Calculated properties

Crystal & Case & Theory & Remark & Result \\
\hline
clean Al(111) & I atom (bonded to Si, and to Al of the surface; one of 2 alike) of intact adsorbed SiH2I2, θ = 0.91 nm⁻² & r²SCAN ΔSCF on r²SCAN+rVV10 geometries & not checked against measurements & core-level I 3d5/2 binding-energy shift (relative to I bonded to Si in gaseous SiH2I2, after adding the adsorbate-free surface's work function) -3.15 eV; initial-state part of the I 3d5/2 shift (relative to I bonded to Si in gaseous SiH2I2, after adding the adsorbate-free surface's work function) -0.56 eV; final-state (screening) part of the I 3d5/2 shift (relative to I bonded to Si in gaseous SiH2I2, after adding the adsorbate-free surface's work function) -2.59 eV \\
bare ($\bar{1}$11) surface of monoclinic ZrO$_{2}$ & I atom (bonded to Hf) of intact adsorbed HfI4, θ = 0.75 nm⁻² & r²SCAN ΔSCF on r²SCAN+rVV10 geometries & not checked against measurements & core-level I 3d5/2 binding-energy shift (relative to I bonded to Hf in gaseous HfI4) -2.42 eV; initial-state part of the I 3d5/2 shift (relative to I bonded to Hf in gaseous HfI4) -1.43 eV; final-state (screening) part of the I 3d5/2 shift (relative to I bonded to Hf in gaseous HfI4) -0.99 eV \\
clean Co(0001) & I atom (bonded to 3 Co of the surface) of reacted HI (split into I (on Co) and H (on Co)), θ = 1.19 nm⁻² & r²SCAN ΔSCF on r²SCAN+rVV10 geometries & not checked against measurements; other products may be lower & core-level I 3d5/2 binding-energy shift (relative to I bonded to H in gaseous HI, after adding the adsorbate-free surface's work function) -2.96 eV; initial-state part of the I 3d5/2 shift (relative to I bonded to H in gaseous HI, after adding the adsorbate-free surface's work function) 0.81 eV; final-state (screening) part of the I 3d5/2 shift (relative to I bonded to H in gaseous HI, after adding the adsorbate-free surface's work function) -3.77 eV \\